First-principles data

## bare monoclinic ZrO2(-111), ordered monolayer of the alcohol C18H38O (R-OH → RO* + H*, R = octadecyl, H* on a surface anion), 4.51 molecules per nm², 2 per cell
rev-vdW-DF2 results
remark: this kind of calculation missed its lab check; protons moved, so the layer isn't quite the equation's product
film thickness from the topmost atom of the uncoated substrate to the topmost atom of the monolayer, ignoring hydrogen: 18.5 Å

## pristine Cu(100), ordered monolayer of the phosphonic acid C6H7O3P (R-PO(OH)2 → RPO3H* + ½ H2, R = phenyl), coverage 4.51 molecules nm⁻², 2 per surface cell
rev-vdW-DF2 results
remark: this kind of calculation missed its lab check
film thickness from the topmost atom of the uncoated substrate to the topmost atom of the monolayer, ignoring hydrogen: 7.2 Å

## bare (0001) surface of α-Al₂O₃, ordered monolayer of the carboxylic acid C12H24O2 (R-COOH → RCOO* + H*, R = undecyl, H* on a surface anion), coverage 2.56 molecules nm⁻², 1 per surface cell
rev-vdW-DF2 results
remark: this kind of calculation missed its lab check
film thickness from the topmost atom of the uncoated substrate to the topmost atom of the monolayer, ignoring hydrogen: 9.7 Å

## bare Ir(111), ordered monolayer of the thiol C8H18S (R-SH → RS* + ½ H2, R = octyl), 4.49 molecules per nm², 2 per cell
rev-vdW-DF2 results
remark: this kind of calculation missed its lab check
film thickness from the topmost atom of the uncoated substrate to the topmost atom of the monolayer, ignoring hydrogen: 10.1 Å

## (100)-oriented silicon (2x1 reconstruction, each dimer atom passivated by one hydrogen atom), ordered monolayer of the alkene C12H7F17 (Si-H* + R-CH=CH2 → Si-CH2CH2R*, R = 1H,1H,2H,2H-perfluorodecyl), coverage 2.26 molecules nm⁻², 2 per surface cell
rev-vdW-DF2 results
remark: this kind of calculation missed its lab check
film thickness from the topmost atom of the uncoated substrate to the topmost atom of the monolayer, ignoring hydrogen: 10.7 Å

## bare monoclinic HfO₂(1̄11) substrate, ordered monolayer of the phosphonic acid C6H6F9O3P (R-PO(OH)2 → RPO3H* + H*, R = 1H,1H,2H,2H-perfluorohexyl, H* on a surface anion), coverage 3.44 molecules nm⁻², 3 per surface cell
rev-vdW-DF2 results
remark: this kind of calculation missed its lab check
film thickness from the topmost atom of the uncoated substrate to the topmost atom of the monolayer, ignoring hydrogen: 9.3 Å

## pristine Mo(110), ordered monolayer of the thiol C8H18S (R-SH → RS* + ½ H2, R = octyl), coverage 4.77 molecules nm⁻², 1 per surface cell
rev-vdW-DF2 results
remark: this kind of calculation missed its lab check
film thickness from the topmost atom of the uncoated substrate to the topmost atom of the monolayer, ignoring hydrogen: 10.6 Å

## pristine Ru(0001), ordered monolayer of the phosphonic acid C2H7O3P (R-PO(OH)2 → RPO3H* + ½ H2, R = ethyl), coverage 3.97 molecules nm⁻², 1 per surface cell
rev-vdW-DF2 results
remark: this kind of calculation missed its lab check
film thickness from the topmost atom of the uncoated substrate to the topmost atom of the monolayer, ignoring hydrogen: 4.9 Å

## bare Ta(110), ordered monolayer of the carboxylic acid C5H10O2 (R-COOH → RCOO* + ½ H2, R = butyl), 5.21 molecules per nm², 2 per cell
rev-vdW-DF2 results
remark: this kind of calculation missed its lab check; a carboxylate has bent over, and binds through its carbon too
film thickness from the topmost atom of the uncoated substrate to the topmost atom of the monolayer, ignoring hydrogen: 6.8 Å

## pristine W(110), ordered monolayer of the amine C10H6F17N (R-NH2 → RNH2*, R = 1H,1H,2H,2H-perfluorodecyl), coverage 2.83 molecules nm⁻², 1 per surface cell
rev-vdW-DF2 results
remark: this kind of calculation missed its lab check
film thickness from the topmost atom of the uncoated substrate to the topmost atom of the monolayer, ignoring hydrogen: 11.9 Å

## α-cristobalite SiO2(101) with 4.9 single silanols per nm², ordered monolayer of the aminosilane C15H35NSi (O-H* + R-SiMe2(NMe2) → O-SiMe2R* + HNMe2, R = undecyl), 2.45 molecules per nm², 2 per cell
rev-vdW-DF2 results
remark: this kind of calculation missed its lab check
film thickness from the topmost atom of the uncoated substrate to the topmost atom of the monolayer, ignoring hydrogen: 8.9 Å

## bare Co(0001), ordered monolayer of the sulfonic acid C18H38O3S (R-SO3H → RSO3* + ½ H2, R = octadecyl), 3.17 molecules per nm², 1 per cell
rev-vdW-DF2 results
remark: this kind of calculation missed its lab check
film thickness from the topmost atom of the uncoated substrate to the topmost atom of the monolayer, ignoring hydrogen: 15.9 Å

## clean (111) facet of Cu₂O, ordered monolayer of the thiol C6H5F9S (R-SH → RS* + H*, R = 1H,1H,2H,2H-perfluorohexyl, H* on a surface anion), coverage 2.15 molecules nm⁻², 2 per surface cell
rev-vdW-DF2 results
remark: this kind of calculation missed its lab check; a non-stoichiometric surface may be more stable; includes a rearrangement of the surface
film thickness from the topmost atom of the uncoated substrate to the topmost atom of the monolayer, ignoring hydrogen: 6.3 Å

## bare TiN(100), ordered monolayer of the phosphonic acid C6H7O3P (R-PO(OH)2 → RPO3H* + ½ H2, R = phenyl), 3.74 molecules per nm², 1 per cell
rev-vdW-DF2 results
remark: this kind of calculation missed its lab check
film thickness from the topmost atom of the uncoated substrate to the topmost atom of the monolayer, ignoring hydrogen: 6.6 Å

## bare anatase TiO2(101), ordered monolayer of the carboxylic acid C11H5F17O2 (R-COOH → RCOO* + H*, R = 1H,1H,2H,2H-perfluorodecyl, H* on a surface anion), 2.58 molecules per nm², 1 per cell
rev-vdW-DF2 results
remark: this kind of calculation missed its lab check
film thickness from the topmost atom of the uncoated substrate to the topmost atom of the monolayer, ignoring hydrogen: 10.9 Å

## pristine Ag(111), ordered monolayer of the thiol C6H5F9S (R-SH → RS* + ½ H2, R = 1H,1H,2H,2H-perfluorohexyl), coverage 2.78 molecules nm⁻², 1 per surface cell
rev-vdW-DF2 results
remark: this kind of calculation missed its lab check; without the metal adatoms that real thiolates bind
film thickness from the topmost atom of the uncoated substrate to the topmost atom of the monolayer, ignoring hydrogen: 8.0 Å